Calculated properties

Calculations on gaseous B(SiH3) (name: (silyl)boron) with binary-encounter-Bethe (BEB) theory on G0W0 levels//ωB97X-D3(BJ) (remark: not checked against measurements; a structure keeps a stray imaginary mode) yield a position of the maximum in the electron ionisation cross-section of 56 eV. Calculations on gaseous NBr (name: nitrogen monobromide) with binary-encounter-Bethe (BEB) theory on G0W0 levels//ωB97X-D3(BJ) (remark: not checked against measurements) yield a position of the maximum in the electron ionisation cross-section of 72 eV. Calculations on gaseous BCl(NH3) (name: amminechloroboron) with binary-encounter-Bethe (BEB) theory on G0W0 levels//ωB97X-D3(BJ) (remark: not checked against measurements) yield a position of the maximum in the electron ionisation cross-section of 64 eV. With binary-encounter-Bethe (BEB) theory on G0W0 levels//ωB97X-D3(BJ), we obtain for gaseous MgCl(NCO) (name: chloro(isocyanato)magnesium) (remark: not checked against measurements) a position of the maximum in the electron ionisation cross-section of 74 eV. With binary-encounter-Bethe (BEB) theory on G0W0 levels//ωB97X-D3(BJ), we obtain for gaseous CHBr (name: bromomethylene) (remark: not checked against measurements; a ground state's spin is unsure) a position of the maximum in the electron ionisation cross-section of 65 eV. Calculations on gaseous Zn(OH)(iPr-amd) (name: (N,N'-diisopropylacetamidinato)(hydroxo)zinc) with binary-encounter-Bethe (BEB) theory on G0W0 levels//ωB97X-D3(BJ) (remark: not checked against measurements) yield a position of the maximum in the electron ionisation cross-section of 80 eV. Calculations on gaseous SnCl2(OEt) (name: dichloro(ethoxo)tin) with binary-encounter-Bethe (BEB) theory on G0W0 levels//ωB97X-D3(BJ) (remark: not checked against measurements) yield a position of the maximum in the electron ionisation cross-section of 70 eV. With binary-encounter-Bethe (BEB) theory on G0W0 levels//ωB97X-D3(BJ), we obtain for gaseous InCl3(py) (name: trichloro(pyridine)indium) (remark: not checked against measurements) a position of the maximum in the electron ionisation cross-section of 74 eV. Calculations on gaseous TeCl(NiPr2) (name: chloro(diisopropylamido)tellurium) with binary-encounter-Bethe (BEB) theory on G0W0 levels//ωB97X-D3(BJ) (remark: not checked against measurements) yield a position of the maximum in the electron ionisation cross-section of 68 eV. With binary-encounter-Bethe (BEB) theory on G0W0 levels//ωB97X-D3(BJ), we obtain for gaseous InCl2(OEt) (name: dichloro(ethoxo)indium) (remark: not checked against measurements) a position of the maximum in the electron ionisation cross-section of 76 eV. With binary-encounter-Bethe (BEB) theory on G0W0 levels//ωB97X-D3(BJ), we obtain for gaseous GaCl2(NC4H8) (name: dichloro(pyrrolidino)gallium) (remark: not checked against measurements) a position of the maximum in the electron ionisation cross-section of 74 eV. Calculations on gaseous GeMeCl2 (name: dichloro(methyl)germanium) with binary-encounter-Bethe (BEB) theory on G0W0 levels//ωB97X-D3(BJ) (remark: not checked against measurements) yield a position of the maximum in the electron ionisation cross-section of 66 eV. With binary-encounter-Bethe (BEB) theory on G0W0 levels//ωB97X-D3(BJ), we obtain for gaseous SiCl2(OMe) (name: dichloro(methoxo)silicon) (remark: not checked against measurements) a position of the maximum in the electron ionisation cross-section of 72 eV. Calculations on gaseous SiMe3(StBu) (name: (tert-butanethiolato)trimethylsilane) with binary-encounter-Bethe (BEB) theory on G0W0 levels//ωB97X-D3(BJ) (remark: not checked against measurements) yield a position of the maximum in the electron ionisation cross-section of 68 eV. Calculations on gaseous SnHEt3 (name: triethylhydridotin) with binary-encounter-Bethe (BEB) theory on G0W0 levels//ωB97X-D3(BJ) (remark: not checked against measurements) yield a position of the maximum in the electron ionisation cross-section of 68 eV. Calculations on gaseous BH(OtBu) (name: (tert-butoxo)hydridoboron) with binary-encounter-Bethe (BEB) theory on G0W0 levels//ωB97X-D3(BJ) (remark: not checked against measurements) yield a position of the maximum in the electron ionisation cross-section of 76 eV. With binary-encounter-Bethe (BEB) theory on G0W0 levels//ωB97X-D3(BJ), we obtain for gaseous PbI4 (name: lead tetraiodide) (remark: not checked against measurements; too low, as an outer core shell is left out) a position of the maximum in the electron ionisation cross-section of 52 eV. Calculations on gaseous TeCl(OiPr) (name: chloro(isopropoxo)tellurium) with binary-encounter-Bethe (BEB) theory on G0W0 levels//ωB97X-D3(BJ) (remark: not checked against measurements) yield a position of the maximum in the electron ionisation cross-section of 70 eV. With binary-encounter-Bethe (BEB) theory on G0W0 levels//ωB97X-D3(BJ), we obtain for gaseous Al(MeCp)Me (name: methyl(methylcyclopentadienyl)aluminium) (remark: not checked against measurements) a position of the maximum in the electron ionisation cross-section of 66 eV. Calculations on gaseous BMe2(CH2tBu) (name: dimethyl(neopentyl)borane) with binary-encounter-Bethe (BEB) theory on G0W0 levels//ωB97X-D3(BJ) (remark: not checked against measurements) yield a position of the maximum in the electron ionisation cross-section of 72 eV. Calculations on gaseous SbMe2(tBu) (name: (tert-butyl)dimethylantimony) with binary-encounter-Bethe (BEB) theory on Hartree-Fock orbitals with an ωB97M-V threshold (remark: not checked against measurements) yield a position of the maximum in the electron ionisation cross-section of 69 eV. Calculations on gaseous 1,4-C6H4(NH2)2 (name: 1,4-diaminobenzene) with binary-encounter-Bethe (BEB) theory on G0W0 levels//ωB97X-D3(BJ) (remark: not checked against measurements) yield a position of the maximum in the electron ionisation cross-section of 72 eV. Calculations on gaseous InH2 (name: indium dihydride) with binary-encounter-Bethe (BEB) theory on G0W0 levels//ωB97X-D3(BJ) (remark: not checked against measurements) yield a position of the maximum in the electron ionisation cross-section of 64 eV. Calculations on gaseous In(NMe2)3 (name: tris(dimethylamido)indium) with binary-encounter-Bethe (BEB) theory on G0W0 levels//ωB97X-D3(BJ) (remark: not checked against measurements) yield a position of the maximum in the electron ionisation cross-section of 74 eV. With binary-encounter-Bethe (BEB) theory on G0W0 levels//ωB97X-D3(BJ), we obtain for gaseous ZnMe(OtBu) (name: (tert-butoxo)(methyl)zinc) (remark: not checked against measurements) a position of the maximum in the electron ionisation cross-section of 80 eV. Calculations on gaseous SiCl2BrI (name: bromodichloroiodosilane) with binary-encounter-Bethe (BEB) theory on G0W0 levels//ωB97X-D3(BJ) (remark: not checked against measurements) yield a position of the maximum in the electron ionisation cross-section of 62 eV. With binary-encounter-Bethe (BEB) theory on G0W0 levels//ωB97X-D3(BJ), we obtain for gaseous PMe2 (name: dimethylphosphorus) (remark: not checked against measurements) a position of the maximum in the electron ionisation cross-section of 65 eV. With binary-encounter-Bethe (BEB) theory on G0W0 levels//ωB97X-D3(BJ), we obtain for gaseous Sn(OMe)4 (name: tetramethoxotin) (remark: not checked against measurements) a position of the maximum in the electron ionisation cross-section of 81 eV. With binary-encounter-Bethe (BEB) theory on G0W0 levels//ωB97X-D3(BJ), we obtain for gaseous n-C3F7OCH3 (name: heptafluoropropyl methyl ether) (remark: not checked against measurements) a position of the maximum in the electron ionisation cross-section of 112 eV. With binary-encounter-Bethe (BEB) theory on G0W0 levels//ωB97X-D3(BJ), we obtain for gaseous AlBr3(NCMe) (name: (acetonitrile)tribromoaluminium) (remark: not checked against measurements) a position of the maximum in the electron ionisation cross-section of 62 eV. With binary-encounter-Bethe (BEB) theory on G0W0 levels//ωB97X-D3(BJ), we obtain for gaseous P(SH) (name: (sulfanyl)phosphorus) (remark: not checked against measurements; a ground state's spin is unsure) a position of the maximum in the electron ionisation cross-section of 57 eV. Calculations on gaseous BCl3(thf) (name: trichloro(tetrahydrofuran)boron) with binary-encounter-Bethe (BEB) theory on G0W0 levels//ωB97X-D3(BJ) (remark: not checked against measurements) yield a position of the maximum in the electron ionisation cross-section of 72 eV.